Simulation summary

HSE06 run on tetragonal (P42/nmc) phase of HfO2 doped with Tm on 6.25% of cation sites, with 1.56% of the O sites vacant for charge compensation, unstressed, disorder represented by a single Hf30Tm2O63 quasirandom cell (remark: the same calculation in r2SCAN+rVV10 missed its lab check; the tetragonal cell is distorted, and is tetragonal only on average; linear only in small fields; functionals disagree widely) finished: one third of the trace of the static dielectric tensor at fixed strain = 35.9, smallest principal static relative permittivity, strain-clamped = 20.4, intermediate principal static dielectric constant (strain-clamped) = 37.8, highest principal component of the static clamped-strain permittivity = 49.7
HSE06 run on tetragonal Hf0.5Zr0.5O2 in P42/nmc with La at 12.5% and Ti at 6.25% of the cation sites and O vacancies at 3.12% of the O sites for charge neutrality, unstressed, disorder represented by a single Hf13Zr13La4Ti2O62 quasirandom cell (remark: the same calculation in r2SCAN+rVV10 missed its lab check; the tetragonal cell is distorted, and is tetragonal only on average) finished: one third of the trace of the static dielectric tensor at fixed strain = 28.8, smallest principal static relative permittivity, strain-clamped = 25.2, intermediate principal static dielectric constant (strain-clamped) = 28.5, highest principal component of the static clamped-strain permittivity = 32.8
HSE06 run on Ti-substituted Pca2₁ Hf0.25Zr0.75O2, 3.12% of cation sites, unstressed, disorder represented by a single Zr24Hf7TiO64 quasirandom cell finished: one third of the trace of the static dielectric tensor at fixed strain = 25.0, ε11^S (static, a = long axis) = 21.1, low-frequency dielectric constant along [010], clamped cell = 27.0, εc at fixed strain (static, polar axis) = 26.9
LDA run on tetragonal (P42/nmc) phase of HfO2 doped with Y on 12.5% of cation sites, with 3.12% of the O sites vacant for charge compensation, epitaxial constraint: polar phase (001), biaxial strain +2%, orientation of lowest energy for this phase, 1 SQS, Hf28Y4O62 (remark: the same calculation in r2SCAN+rVV10 missed its lab check; the tetragonal cell is distorted, and is tetragonal only on average) finished: one third of the trace of the static dielectric tensor at fixed strain = 22.4, static relative permittivity perpendicular to the film plane, strain held fixed, 4-fold axis lying in the plane = 23.4, smallest principal static relative permittivity, strain-clamped = 18.5, intermediate principal static dielectric constant (strain-clamped) = 22.6, highest principal component of the static clamped-strain permittivity = 25.9
LDA run on Si,Ti-codoped polar orthorhombic HfO2 (Pca2₁) with 6.25% Si and 6.25% Ti on the cation sites, unstressed, disorder represented by a single Hf28Si2Ti2O64 quasirandom cell (remark: the polar phase is strongly distorted) finished: one third of the trace of the static dielectric tensor at fixed strain = 27.4, ε11^S (static, a = long axis) = 19.8, low-frequency dielectric constant along [010], clamped cell = 31.0, εc at fixed strain (static, polar axis) = 31.3
r²SCAN run on HfO2 in the tetragonal P42/nmc phase with 3.12% calcium and 6.25% tantalum substitution on the cation sublattice, unstressed, disorder represented by a single Hf29Ta2CaO64 quasirandom cell (remark: the same calculation in r2SCAN+rVV10 missed its lab check; the tetragonal cell is distorted, and is tetragonal only on average) finished: one third of the trace of the static dielectric tensor at fixed strain = 28.9, smallest principal static relative permittivity, strain-clamped = 24.1, intermediate principal static dielectric constant (strain-clamped) = 30.7, highest principal component of the static clamped-strain permittivity = 32.1
r2SCAN+rVV10 with PBEsol's Born charges and ε∞ run on perovskite-phase KTaO3 with Nb occupying 4 of the Ta sites in 8 formula units, single special quasirandom structure, zero stress, SG Cc, pseudocubic a ≤ b ≤ c, monodomain, 0 K, clamped (remark: this method missed its lab check; the cell is polar, so this may be a frozen ferroelectric's response; the soft mode is very sensitive to the pseudopotentials) finished: ⟨εs⟩ = 106, static κ along the a axis = 108, b-axis static k value = 104, c-axis static κ = 104
LDA run on Ruddlesden-Popper Sr4Ti3O10 with 4 Pb for Sr in 2 formula units, lowest arrangement found, stress-free, space group P1, the ideal Ruddlesden-Popper cell's axes a ≤ b, single domain at 0 K and fixed strain (remark: the same calculation in r2SCAN+rVV10 missed its lab check; the cell is polar, so this may be a frozen ferroelectric's response) finished: ⟨εs⟩ = 130, static κ along the a axis = 139, b-axis static k value = 88.0, c-axis static κ = 162
HSE06 run on m-phase HfO2 (P21/c), Ca dopant at 3.12% of cation sites, O vacancies at 1.56% (charge-compensating) and 1.56% (uncompensated) of O sites, unstressed, disorder represented by a single Hf31CaO62 quasirandom cell (remark: not checked against measurements) finished: one third of the trace of the static dielectric tensor at fixed strain = 16.9, ⟨ε∞⟩ = 4.35, smallest principal static relative permittivity, strain-clamped = 14.4, intermediate principal static dielectric constant (strain-clamped) = 17.5, highest principal component of the static clamped-strain permittivity = 18.8
LDA run on 8-formula-unit perovskite SrZrO3 cell containing 1 Mg and 2 Nb in place of Zr atoms, most stable configuration found, fully relaxed (zero stress), space group P-1, a ≤ b ≤ c in pseudocubic setting, single domain, clamped, 0 K (remark: the same calculation in r2SCAN+rVV10 missed its lab check) finished: ⟨εs⟩ = 40.1, static κ along the a axis = 40.9, b-axis static k value = 42.1, c-axis static κ = 37.2
PBEsol run on perovskite CaTiO3/CaHfO3 (111) superlattice, cation planes per layer: 1/1, cell: stress-free, space group: P21/c, axes: pseudocubic a ≤ b ≤ c, T: 0 K, single domain, constant strain (remark: the same calculation in r2SCAN+rVV10 missed its lab check; r2SCAN+rVV10 overestimates undoped CaTiO3's permittivity) finished: ⟨εs⟩ = 50.6, static εr normal to the layers = 51.2, static κ along the a axis = 56.6, b-axis static k value = 47.5, c-axis static κ = 47.5
PBEsol run on m-Hf0.5Zr0.5O2 in P21/c with Se replacing anions on 6.25% of anion sites, unstressed, disorder represented by a single Hf16Zr16O60Se4 quasirandom cell finished: one third of the trace of the static dielectric tensor at fixed strain = 23.0, smallest principal static relative permittivity, strain-clamped = 18.5, intermediate principal static dielectric constant (strain-clamped) = 25.0, highest principal component of the static clamped-strain permittivity = 25.6
r2SCAN+rVV10 run on Hf0.5Zr0.5O2 in the polar orthorhombic Pca2_1 structure with Ca replacing 3.12% of the cations and O vacancies on 1.56% (compensating) and 1.56% (uncompensated) of the O sites, unstressed, disorder represented by a single Zr16Hf15CaO62 quasirandom cell (remark: not checked against measurements) finished: one third of the trace of the static dielectric tensor at fixed strain = 23.6, ⟨ε∞⟩ = 5.02, ε11^S (static, a = long axis) = 20.7, low-frequency dielectric constant along [010], clamped cell = 25.0, εc at fixed strain (static, polar axis) = 25.1
r²SCAN run on polar Pca2₁ phase of Hf0.25Zr0.75O2 with 3.12 cat.% Ba and compensating vacancies on 1.56% of O sites, unstressed, disorder represented by a single Zr24Hf7BaO63 quasirandom cell finished: one third of the trace of the static dielectric tensor at fixed strain = 25.2, ε11^S (static, a = long axis) = 21.9, low-frequency dielectric constant along [010], clamped cell = 26.6, εc at fixed strain (static, polar axis) = 27.2